Calculated properties

When the reaction O-H* + MoO2Cl2 → O-MoO2Cl* + HCl at a full inhibitor layer of tris(dimethylamino)(methyl)silane (bound by SiMe(NMe2)3 + H* → SiC5H15N2* + C2H7N; 1.4 per nm²) on a-SiO2 with a surface OH coverage of 4.1 per nm² (at a gas pressure of 10 Pa, in a 1.45 nm² simulation cell) is calculated with transition-state theory on optB88-vdW//r2SCAN+rVV10 (remark: not checked against measurements; one patch of a glass that a learned potential made; the slab has a lower form; with estimated vibrations), the activation energy for reaction out of the adsorbed state from the Arrhenius equation at 400 °C is 0.70 eV, the log10 of the rate constant from the adsorbed state in s⁻¹ at 400 °C is 8.0, the log10(k_−1/s⁻¹) for the reverse step at 400 °C is 12.2 and the log10 of the probability of reaction per gas-surface collision at 400 °C is -5.0.